Simulation summary

According to DFT-r2SCAN, Pt4S2Se3Te3 in Pm has a density of states N(E) averaged over approximately E_F ± 0.4 eV of 0.263 states/eV per atom.

According to TM, a Be substitutional on Pt in PtTe in R-3m (1 in every 14 substituted) has a density of states N(E) averaged over approximately E_F ± 0.4 eV of 0.459 states/eV per atom.

According to DFT-HSE06, the neutral Ag vacancy (site 3 of 3) in Ag5Ga4Zn2 in P-1 (supercell of 33 atoms) has a density of states N(E) averaged over approximately E_F ± 0.4 eV of 0.237 states/eV per atom.

According to r²SCAN+D3(BJ), the neutral Te vacancy in Bi2In5Te in Fmm2 (supercell of 32 atoms) has a density of states N(E) averaged over approximately E_F ± 0.4 eV of 0.449 states/eV per atom.

At the HISS level, a P substitutional on O in Cu3O4Y in Pm-3n (1 in every 16 substituted) shows a density of states N(E) averaged over approximately E_F ± 0.4 eV of 0.275 states/eV per atom.

At the DFT-r2SCAN level, a Ti substitutional on Zr (site 3 of 3) in RuZr5 in P4/mmm (1 in every 20 substituted) shows a density of states N(E) averaged over approximately E_F ± 0.4 eV of 1.079 states/eV per atom.

According to DFT-PBEsol, the neutral Al vacancy in AlCu3Sc2 in P63/mmc (supercell of 36 atoms) (remark: doubtful: the average over energy may be far from the value at the Fermi level itself, and can even change the other way) has a density of states N(E) averaged over approximately E_F ± 0.4 eV of 0.809 states/eV per atom.

At the DFT-r2SCAN level, Mo substituting for Ta in SrTa2Nb2O6 in P4/mmm (1 in 6) shows a density of states N(E) averaged over approximately E_F ± 0.4 eV of 0.190 states/eV per atom, a spin polarisation in the vicinity of the Fermi level of -7.24 %, a total magnetization of the cell of 1.061 μB and a maximum spin magnetic moment on a single atom of 0.756 μB.

According to r²SCAN+D3(BJ)-ATM, a Re substitutional on Al in A15 AlV3 (1 in every 8 substituted) has a density of states N(E) averaged over approximately E_F ± 0.4 eV of 1.259 states/eV per atom.

According to DFT (LDA), Ni4Pt4Cu in I4/mmm has a density of states N(E) averaged over approximately E_F ± 0.4 eV of 1.628 states/eV per atom, a spin polarisation in the vicinity of the Fermi level of -31.10 % and a maximum spin magnetic moment on a single atom of 0.580 μB.

At the HSE06+D3(BJ) level, a neutral S self-interstitial in NbS2Se2Sn in P-3m1 (supercell of 24 atoms) shows a density of states N(E) averaged over approximately E_F ± 0.4 eV of 0.159 states/eV per atom.

According to r²SCAN+rVV10, a Co substitutional on Ir in CuGe2IrLa in I-4m2 (1 in every 5 substituted) has a density of states N(E) averaged over approximately E_F ± 0.4 eV of 0.566 states/eV per atom, a spin polarisation in the vicinity of the Fermi level of -3.17 %, a total magnetization of the cell of 1.634 μB and a maximum spin magnetic moment on a single atom of 1.662 μB.